We ran HSE06 hybrid DFT on the O interstitial in Al₄AsSb₃ (No. 215) (an ordered alloy) (remark: a lower state may be missing; a charge may not be stable; a further charge may be stable; this method missed its lab check) and found that its most positive thermodynamically stable charge state is 1 e.

We ran HSE06 on r2SCAN geometries on Cu on Si's site at the Si core of the Lomer edge dislocation in SiC (F-43m) (Burgers vector 1/2⟨110⟩, line along ⟨110⟩, glide plane (001), core structure: 5/7 ring, one defect per 12.3 Å of line) (remark: not checked against measurements; the crystal between the cell's cores is strongly sheared) and found that its ground-state charge of the core-segregated defect with E_F at the middle of the band gap is -1 e, its equilibrium charge state q in the bulk for E_F = E_VBM + E_g/2 is 0.00 e, its ε(+1/0) − E_VBM,bulk at the core is 0.83 eV, its ε(0/-1) − E_VBM,bulk at the core is 0.98 eV, its ε(-1/-2) − E_VBM,bulk at the core is 1.96 eV and its charge transition level ε(+1/0) in the bulk, relative to the VBM is 0.16 eV.

When an O vacancy close to the o-HfO₂(100)/a-SiO₂ heterointerface (0.7 Å into the orthorhombic HfO2 from interface 1, at a site bonded to 2 Hf, Fermi level at the VBM of orthorhombic HfO2, against O2 molecules) is calculated with HISS (remark: one site in one model; not checked against measurements), the E_f (q = +1) is 1.30 eV and the E_f (q = 0) is 6.90 eV.

We ran r2SCAN+rVV10 on the reaction Si-O + HBr → Si-Br + H-O of one molecule with one Si-O bond in MgSiO₃ in the amorphous state (at one 1.64 Å bond picked for a low transition state, with the attacked Si bonded to 4 O, and the leaving O to 1 Si and 2 Mg at angles of 116° and 134° to the bond, with the molecule beside it, before it reacts) (remark: a learned potential made the glass; other bonds change too) and found that its QTAIM charge of the attacked Si center is 3.23 e, its Bader charge of the leaving oxygen is -1.64 e, its Bader effective charge of the Br atom originating from the molecule is -0.21 e and its Bader charge q(H) of the transferred atom is 0.19 e.

When gaseous TeI2 (name: tellurium diiodide) is calculated with binary-encounter-Bethe (BEB) theory on Hartree-Fock orbitals with an ωB97M-V threshold (remark: this method missed its lab check), the peak value of the total electron ionisation cross-section Q_ion is 15.6 Å².

When the recoil ejection of H from the surface of H/Si(100) at a coverage of 5.1 nm⁻² (substrate initially bare with p(2×2) buckled dimers) (kick along the outward normal to the H atom, which has 1 H-Si bond to the surface and is outermost, 1.18 nm² cell at 0 K) is calculated with RPBE on r2SCAN geometries (remark: the same calculation in r2SCAN missed its lab check on differences between elements' cohesive energies), the unrelaxed removal energy of neutral H (all atoms fixed) is 3.35 eV.

When gaseous NbF5(NMe3) (name: pentafluoro(trimethylamine)niobium) is calculated with r2SCAN-D4//ωB97X-D3(BJ) (remark: not checked against measurements), the IE_v is 10.68 eV, the adiabatic ionization energy (cation is a weakly bound complex of fragments) is 8.42 eV, the VEA is 0.54 eV, the electron affinity (adiabatic) is 1.07 eV and the anion VDE is 1.58 eV.

When an ordered monolayer of the sulfonic acid C10H5F17O3S (R-SO3H → RSO3* + H*, R = 1H,1H,2H,2H-perfluorodecyl, H* on a surface anion) on bare wurtzite ZnO(10-10) is calculated with BEEF-vdW on rev-vdW-DF2 geometries (remark: this kind of calculation missed its lab check), the SAM packing density with the lowest energy per adsorbate (1.99 vs 2.39 vs 2.98) is 2.98 molecules/nm².

We ran transition-state theory with Eckart tunneling on ωB97M-V//ωB97X-D3(BJ) on the gas-phase reaction SiF₃I + HI → SiF₂I₂ + HF (remark: this method missed its lab check on rates) and found that its log10 of the high-pressure-limit rate constant (cm³ molecule⁻¹ s⁻¹) at 100 °C is -38.2, its log10 of the high-pressure-limit rate constant (cm³ molecule⁻¹ s⁻¹) at 200 °C is -32.9, its log10 of the high-pressure-limit rate constant (cm³ molecule⁻¹ s⁻¹) at 300 °C is -29.4 and its log10 of the high-pressure-limit rate constant (cm³ molecule⁻¹ s⁻¹) at 400 °C is -27.0.

When adsorbed CH₃ on Ir(111) with preadsorbed O at 9.7 atoms/nm² (1.03 nm² cell) is calculated with rev-vdW-DF2 (remark: this method missed its lab check on clean surfaces; the layer rearranges into a higher form than its reference, and a lower one may exist; the search may have missed a lower arrangement of the layer), the adsorption energy, with more negative values meaning stronger binding is -1.91 eV and the change in adsorption energy relative to the clean surface (positive = weaker binding) is 0.31 eV.

We ran RPBE//rev-vdW-DF2 on the reaction RhCl(PF₃)₂* + B* → Rh(PF₃)₂* + BCl* on Rh(211) precovered with 11.2 B per nm² (1.78 nm² cell) (remark: the surface itself rearranges; a bond is so stretched that an adsorbate may be little more than its pieces; it may split as it lands) and found that its activation energy relative to the separately adsorbed reactants is 0.56 eV.

We ran HSE06 hybrid DFT on Fe on the Ga site complexed with P on the N site in GaN (charge +1, spin 2, about C3v symmetry, nucleus: Ga with 4 N at 1.94 to 1.96 Å, 3.24 Å from the atom with the most spin, mean of 6 alike) (remark: may be spin-contaminated) and found that its nuclear quadrupole coupling constant (NQCC) of gallium-69 is -6.03 MHz, its EFG asymmetry parameter η is 0.82, its atomic spin population (Voronoi partitioning) is 0.010 electrons, its spin-up minus spin-down s occupation in the atom's PAW sphere is 0.002 electrons, its integrated p spin density inside the atomic PAW sphere is 0.006 electrons and its N_d↑ − N_d↓ in the atom's PAW sphere is 0.004 electrons.

When Ir(CO)₂ on Si-terminated IrSi(011) (cell axes b < a < c) pre-covered with 15.3 Si/nm² (1.57 nm² cell) is calculated with rev-vdW-DF2 (remark: the surface itself rearranges; the layer rearranges into a lower form than its reference; an adsorbed state may be short-lived; the layer is metastable), the d(Ir_ads–Si_surf), shortest is 2.41 Å, the r_max(Ir–C), adsorbate-internal bonds is 1.93 Å and the C–O bond length in the adsorbate is 1.15 Å.

When the gas-phase protolysis Ni(CH2CHCH2)Cp + HBr → NiCpBr + CH3CHCH2 is calculated with ωB97X-D3(BJ), the newly formed Ni–Br bond distance in product 1 is 2.23 Å, the Mayer bond index for the Ni-Br bond formed in the first product is 1.03, the first product's Hirshfeld charge on nickel is 0.23 e, the new H–C bond length in the second product is 1.10 Å and the second-product Mayer bond order for the newly created H–C bond is 0.96.

When the neutral complex [WO(H₂PO₄)(OH)₂(H₂O)₂] in water (distorted octahedral, doublet, ligand bound by 1 phosphoryl O, protonated at phosphoryl O ×2; ligand, in any protonation state: phosphate) is calculated with B3LYP-D4/C-PCM with no outer waters, the highest harmonic frequency is 3797 cm⁻¹.

We ran r2SCAN meta-GGA on AlNi (No. 221) (in shear on (001) along [100], other stresses relaxed) and found that its small-strain shear modulus is 133 GPa.

When the gas-phase reaction VOCl₃ + HI → VOCl₂I + HCl is calculated with ωB97M-V//ωB97X-D3(BJ) (remark: this method missed its lab check on transition metals' reaction enthalpies), the enthalpy of reaction at 298 K is 4.7 kJ mol⁻¹, the Gibbs free energy of reaction at 100 °C and 1 bar is 1.9 kJ mol⁻¹, the Gibbs free energy of reaction at 200 °C and 1 bar is 1.3 kJ mol⁻¹, the Gibbs free energy of reaction at 300 °C and 1 bar is 0.8 kJ mol⁻¹ and the Gibbs free energy of reaction at 400 °C and 1 bar is 0.2 kJ mol⁻¹.

When gaseous GaH(NMe2) (name: (dimethylamido)hydridogallium) is calculated with binary-encounter-Bethe (BEB) theory on G0W0 levels//ωB97X-D3(BJ) (remark: not checked against measurements), the total electron-impact ionization cross section at 50 eV is 11.9 Å², the total electron-impact ionization cross section at 70 eV is 12.5 Å², the total electron-impact ionization cross section at 100 eV is 12.1 Å², the total electron-impact ionization cross section at 200 eV is 9.73 Å², the total electron-impact ionization cross section at 500 eV is 5.91 Å² and the total electron-impact ionization cross section at 1000 eV is 3.68 Å².

We ran rev-vdW-DF2 on the reaction Ru(tmm)(CO)3* → Ru(tmm)(CO)2* + CO* on Al-terminated RuAl(100) precovered with 14.9 Al per nm² (1.61 nm² cell, tmm: trimethylenemethane) (remark: this method missed its lab check on clean surfaces' barriers; the saddle has no imaginary mode on a rigid slab; the surface itself rearranges; the layer is metastable; it binds differently on the clean surface) and found that its transition-state destabilisation relative to the clean surface, both energies referenced to the gas (positive = less stable) is -1.01 eV.

We ran HSE06 + a hydrogenic model with r2SCAN's band mass on N on the Te site in Bi₃SbTe₆ (No. 166) (an ordered alloy, on the 6c site with 3 Bi neighbours at a mean 3.07 Å) (remark: a lower state may be missing; spin-orbit coupling matters here, and is left out; this method missed its lab check) and found that its (0/-1) acceptor level above the valence band is 0.00 eV and its (0/-1) acceptor level below the conduction band is 0.72 eV.

When Mn on Hf's site in HfZrO4 (Pc) (polar orthorhombic phase, Hf and Zr in alternate (001) planes, charge +1, spin 2, about C1 symmetry, nucleus: O with 1 Mn at 1.88 Å, 1 Hf at 2.14 Å and 2 Zr at 2.15 to 2.33 Å, 1.88 Å from the atom with the most spin) is calculated with PBEsol on HSE06 geometries (remark: a state with opposed spins is lower; the ground state is unsure), the isotropic hyperfine parameter a for ¹⁷O is 0.35 MHz, the anisotropic ¹⁷O hyperfine coupling constant b (A∥ = a + 2b) is 1.82 MHz, the ¹⁷O quadrupole coupling constant is -3.03 MHz and the atomic spin population (Voronoi partitioning) is 0.011 electrons.

We ran DD-r2SCAN on Y on the Ti site in anatase O₂Ti (net spin 1 μB at charge 0 and 0 μB at charge -1) (remark: the same atoms are lower as another defect; the host also self-traps holes; such values missed their lab check) and found that its vertical valence-band-to-defect transition energy, initial charge 0 is 2.76 eV.

When an ordered monolayer of the alcohol C10H5F17O (R-OH → RO* + H*, R = 1H,1H,2H,2H-perfluorodecyl, H* on a surface anion) on clean monoclinic ZrO₂(-111) (2.25 molecules per nm², 1 per cell) is calculated with optB88-vdW on rev-vdW-DF2 geometries (remark: not checked against measurements), the ΔE_rxn per molecule (vs uncoated surface + gas, negative if favourable) is -2.68 eV.

We ran HSE06-D3(BJ)//r2SCAN+rVV10 on the reaction O-Ta(NMe2)4* → O-Ta(NMe2)2(NMeCH2)* + HNMe2 (hydrogen transfer between ligands; following O-H* + Ta(NMe2)5 → O-Ta(NMe2)4* + HNMe2; the grafted Ta is bonded to one O of the surface) on α-cristobalite SiO₂(101) with a single-silanol surface concentration of 4.9 × 10¹⁴ cm⁻² (1.63 nm² cell) (remark: not checked against measurements) and found that its energy of reaction including desorption of the gaseous product is 1.18 eV, its ΔE (reaction, separated products, best site found) is 0.97 eV, its reaction energy to the adsorbed products, before desorption is 0.73 eV and its energy required to desorb the gaseous product is 0.46 eV.

We ran BEEF-vdW on rev-vdW-DF2 geometries on an ordered monolayer of the phosphonic acid C4H11O3P (R-PO(OH)2 → RPO3* + H2, R = butyl) on clean silver (111) surface (3.97 molecules per nm², 2 per cell) (remark: this kind of calculation missed its lab check; such changes were mostly too negative) and found that its work function shift relative to the uncoated surface is 0.83 eV.

When a Zr atom (bonded to 6 O at 2.04 to 2.35 Å; 2.3 Å from the defect's centre; 4.2 Å into the amorphous ZrO2 from the interface) at an O vacancy (charge 0; 5.6 Å into the amorphous ZrO2 from the interface) in a stack of amorphous Al₂O₃ capped with amorphous ZrO₂ is calculated with r2SCAN ΔSCF on HSE06 geometries (remark: atoms' shifts narrowly missed their lab check; one small model of the interface), the Zr 3d chemical shift relative to the same atom in the absence of the defect is -1.45 eV.

We ran RPBE on rescaled r2SCAN geometries on an excess nitrogen atom in a-Ta₅₀C₂₅N₂₅ (in one cell, at the highest saddle of the easiest endless path, with nearby atoms Ta 2.01, C 2.06, Ta 2.09, Ta 2.13 Å away, without zero-point energy) (remark: not checked against measurements; exchange with the host's own atoms wasn't searched, and may be easier; for H in metallic glasses such barriers are mostly above the measured ones; a learned potential made the glass) and found that its permeation activation energy (per atom, referenced to gas-phase N₂) is 1.74 eV.

We ran TASK on r2SCAN geometries on La-doped ZnO (P63mc, 1.39% of Zn sites substituted, 5.9×10²⁰ cm⁻³) (periodic array of neutral dopants, at the undoped r2SCAN lattice, no spin-orbit coupling) (remark: not checked against measurements) and found that its computed band gap of the pristine host is 2.066 eV.

We ran transition-state theory with Eckart tunneling on ωB97M-V//ωB97X-D3(BJ) on the abstraction reaction Ta(CH₃)₃Cl₂ + CH₃ → Ta(CH₂)(CH₃)₂Cl₂ + CH₄ in the gas phase (remark: not checked against measurements) and found that its log10 of the high-pressure-limit rate constant (cm³ molecule⁻¹ s⁻¹) at 100 °C is -17.3, its log10 of the high-pressure-limit rate constant (cm³ molecule⁻¹ s⁻¹) at 200 °C is -16.4, its log10 of the high-pressure-limit rate constant (cm³ molecule⁻¹ s⁻¹) at 300 °C is -15.7 and its log10 of the high-pressure-limit rate constant (cm³ molecule⁻¹ s⁻¹) at 400 °C is -15.2.

We ran harmonic transition-state theory on RPBE//rev-vdW-DF2 on the reaction Ti(CH3)Cl2* → TiCl2* + CH3* on Si/Ti-terminated C54-TiSi2(131) (axes a < b < c) and found that its log10 of the forward rate coefficient in s⁻¹ at 200 °C is 6.9, its log10 of the forward rate coefficient in s⁻¹ at 300 °C is 7.8, its log10 of the forward rate coefficient in s⁻¹ at 400 °C is 8.4 and its common logarithm of the rate constant of the back reaction in s⁻¹ per site, at 300 °C and unit coverages is 8.2.

When a surface N atom (bonded to 2 Si, and to W of the adsorbate; 0.2 Å below the adsorbate-free surface's top heavy atom) beside the adsorbed product of the step WF5* → WF4* + F* (earlier: WF6 dissociates at its bond to F) on clean β-Si₃N₄(0001) slab (coverage 0.67 per nm²) is calculated with HSE06 ΔSCF on r2SCAN+rVV10 geometries (remark: its lab check passed, but had no case like this; the surface is metastable, as it has a lower form; the product may have lower forms; less sure, as electrons probably drifted into a level that the hole pulls down), the N 1s core ionization energy (relative to the vacuum level of the surface with no adsorbate, calibrated using one experimental peak) is 403.83 eV and the N 1s chemical shift referenced to the substrate's own N 1s line is 1.17 eV.

We ran DFT (PBEsol) on Si diffusion along the Σ5 (001) twist grain boundary in bcc W (remark: the same calculation in r2SCAN missed its lab check) and found that its E_a along [310], with any defect formation energy included is 2.55 eV, its E_a along [-130], with any defect formation energy included is 2.55 eV, its activation energy in the easiest direction minus the bulk value is -2.43 eV and its activation enthalpy of s·δ·D_gb relative to volume diffusion, lowest-energy direction is -3.84 eV.